DFT results

We ran PBEsol on Hf2MnCo3 (P63/mmc) (remark: not the ground state) and found that its a-axis length is 4.833 Å and its c lattice constant is 7.756 Å. When Sr substituting for Ca in Ca2Ta2O7 (Fd-3m) (1 in 8) is calculated with r2SCAN, the a-axis length is 10.46 Å, the mean dopant–neighbour distance over the 2 closest atoms is 2.395 Å and the volume change per atom is 0.776 %. When the point defect Sn_Fe (next to 8 Fe) in Fe11Si5 (Pm-3m) (doped with 4.55% tin) is calculated with r2SCAN, the a-axis length is 5.565 Å, the mean dopant–neighbour distance over the 8 closest atoms is 2.467 Å and the volume change per atom is 1.624 %. We ran r2SCAN on the point defect Ti_Nb in LiNbCoAl (F-43m) (1 in every 16 substituted) and found that its a-axis length is 5.915 Å, its mean dopant–neighbour distance over the 8 closest atoms is 2.552 Å and its volume change per atom is -0.192 %. We ran r2SCAN on Ni3Sn4 (R-3m) and found that its a-axis length is 4.101 Å, its c lattice constant is 26.23 Å, its mass density is 8.485 g/cm³, its average nearest-neighbor distance is 2.559 Å and its shortest interatomic contact is 2.496 Å. Measurements on Ni3Sn4 (C2/m) find a density of 8.65 g/cm³ (298 K). We ran r2SCAN on the point defect Cl_S (site 4 of 4) in Cd5ZnS6 (R3) (1 in every 12 substituted) and found that its a-axis length is 7.148 Å, its c lattice constant is 20.38 Å, its mean dopant–neighbour distance over the 4 closest atoms is 2.746 Å and its volume change per atom is 2.805 %. When Cs3ReO4 (I-42m) is calculated with r2SCAN, the a-axis length is 6.791 Å, the c lattice constant is 8.352 Å, the mass density is 5.596 g/cm³, the average nearest-neighbor distance is 2.273 Å and the shortest interatomic contact is 1.832 Å. We ran HSE06 on β-CsBiS2 and found that its a-axis length is 8.128 Å, its lattice parameter b is 9.557 Å, its c lattice constant is 7.443 Å, its mass density is 4.788 g/cm³, its average nearest-neighbor distance is 2.790 Å and its conventional unit-cell parameter β is 103.0 °.